When one N2 molecule in HfSiO₄ in the amorphous state (transition state for passage through the bottleneck of one cell (ring of 1 Hf, 5 Si and 6 O), centred 1.87 Å from the nearest atom of the undeformed glass, tightest contact N to O at 2.42 Å) is calculated with r2SCAN+rVV10 (remark: a learned potential made the glass), the harmonic wavenumber of the guest with the glass held still (highest mode) is 2470 cm-1, the harmonic wavenumber of the guest with the glass held still (2nd highest mode) is 350 cm-1, the harmonic wavenumber of the guest with the glass held still (3rd highest mode) is 300 cm-1, the harmonic wavenumber of the guest with the glass held still (4th highest mode) is 190 cm-1 and the harmonic wavenumber of the guest with the glass held still (5th highest mode) is 160 cm-1.

When one H2 molecule in hydrogenated amorphous silicon carbonitride (SiCN:H) with 39% H (modelled as Si36N22C28H54) (at one cell's lowest site, centred 2.61 Å from the nearest atom of the undisturbed glass, closest contact H to H 2.62 Å, at rest) is calculated with r2SCAN+rVV10 (remark: the glass is a bond-switching model), the harmonic wavenumber of the guest with the glass held still (highest mode) is 4340 cm-1, the harmonic wavenumber of the guest with the glass held still (2nd highest mode) is 220 cm-1 and the harmonic wavenumber of the guest with the glass held still (3rd highest mode) is 160 cm-1.